{"compound": "hydroxyl-covered anatase TiO2(001) with a terminal OH density of 4.7 × 10¹⁴ cm⁻²", "system": "Ti atom (in Cl2HOTi; bonded to O and 2 Cl, and to 2 O of the surface) of the adsorbed product of the step O-TiCl3* + H2O → O-TiCl2(OH)* + HCl (earlier: TiCl4 binds at O-H and loses Cl as HCl), coverage 0.78 × 10¹⁴ cm⁻²", "method": "r2SCAN ΔSCF on r2SCAN+rVV10 geometries", "remark": "not checked against measurements; the real surface's full reconstruction is left out; the product may have lower forms; less sure for a transition metal in a compound", "initial-state contribution to the titanium 2p3/2 chemical shift from titanium with 4 bonded chlorine neighbours in TiCl4 vapour [eV]": -0.33}